Calculated properties

At the WC level, H<sub>6</sub>Rb<sub>3</sub>Rh (#225) shows a mean atomic volume of 16 Å³/atom.